With r2SCAN, we obtain for h-ZnO (layers fixed flat) with 50% Mg on the cation sublattice in fully substituted c-axis columns (fully relaxed Zn24Mg24O48 supercell) (remark: not checked against measurements) a ΔE vs. wurtzite (B4) of 18.2 meV per formula unit.